crystal; symmetry; system; method; remark; result
zinc-blende CdS; -; substitutional K impurity at the Cd site, with the pure elements as reservoirs; r²SCAN with HSE06 band edges; not checked against measurements; "formation energy with the Fermi level at midgap 0.90 eV; energetically most favorable charge state, Fermi level halfway between VBM and CBM -1 e"
stibnite Sb2S3; -; Ar interstitial defect, with the pure elements as reservoirs; r²SCAN+rVV10 with HSE06 band edges; "a lower state may be missing; not converged with the cell's size; not checked against measurements"; "formation energy with the Fermi level at midgap 1.78 eV; energetically most favorable charge state, Fermi level halfway between VBM and CBM 0.00 e"
Al3InP4; P-43m; substitutional Ta impurity at the In site, an ordered alloy, with the pure elements as reservoirs; r²SCAN with HSE06 band edges; not checked against measurements; "formation energy with the Fermi level at midgap 1.70 eV; energetically most favorable charge state, Fermi level halfway between VBM and CBM 1 e"
Mg3CdTe4; P-43m; Al on Mg's site, an ordered alloy, with the pure elements as reservoirs; HSE06; not checked against measurements; "formation energy with the Fermi level at midgap 1.00 eV; energetically most favorable charge state, Fermi level halfway between VBM and CBM 1 e; formation energy at the VBM for charge state +1 -0.37 eV; formation energy at the VBM for charge state -1 4.88 eV"
B4C; Cm; Ar interstitial defect, with the pure elements as reservoirs; r²SCAN with HSE06 band edges; "a lower state may be missing; the guest may have taken a host atom's site; not checked against measurements"; "formation energy with the Fermi level at midgap 11.77 eV; energetically most favorable charge state, Fermi level halfway between VBM and CBM 0.00 e"
Al3GaP4; P-43m; substitutional Cd impurity at the Al site, an ordered alloy, with the pure elements as reservoirs; r²SCAN with HSE06 band edges; not checked against measurements; "formation energy with the Fermi level at midgap 1.73 eV; energetically most favorable charge state, Fermi level halfway between VBM and CBM -1 e"
Al2SbAs; P-4m2; Cl interstitial defect, an ordered alloy, with the pure elements as reservoirs; HSE06; "a lower state may be missing; not checked against measurements"; "formation energy with the Fermi level at midgap 0.71 eV; energetically most favorable charge state, Fermi level halfway between VBM and CBM -1 e; formation energy at the VBM for charge state +1 0.31 eV; formation energy at the VBM for charge state -1 1.39 eV"
Al8SbAs7; F-43m; Co interstitial defect, an ordered alloy, with the pure elements as reservoirs; rev-vdW-DF2 with HSE06 band edges; "a lower state may be missing; not checked against measurements"; "formation energy with the Fermi level at midgap 1.78 eV; energetically most favorable charge state, Fermi level halfway between VBM and CBM 1 e"
Al3InAs4; P-43m; substitutional Mg impurity at the In site, an ordered alloy, with the pure elements as reservoirs; rev-vdW-DF2 with HSE06 band edges; not checked against measurements; "formation energy with the Fermi level at midgap -0.51 eV; energetically most favorable charge state, Fermi level halfway between VBM and CBM -1 e"
rhombohedral AlLaO3; R-3c; substitutional Ga impurity at the La site, with the pure elements as reservoirs; r²SCAN with HSE06 band edges; not checked against measurements; "formation energy with the Fermi level at midgap 7.06 eV; energetically most favorable charge state, Fermi level halfway between VBM and CBM 0.00 e"
CuAu-ordered AlGaAs2; P-4m2; substitutional K impurity at the Ga site, an ordered alloy, with the pure elements as reservoirs; rev-vdW-DF2 with HSE06 band edges; "not converged with the cell's size; not checked against measurements"; "formation energy with the Fermi level at midgap 2.84 eV; energetically most favorable charge state, Fermi level halfway between VBM and CBM -1 e"
luzonite-type AlGa3As4; -; substitutional C impurity at the Ga site, an ordered alloy, with the pure elements as reservoirs; rev-vdW-DF2 with HSE06 band edges; not checked against measurements; "formation energy with the Fermi level at midgap 4.28 eV; energetically most favorable charge state, Fermi level halfway between VBM and CBM 1 e"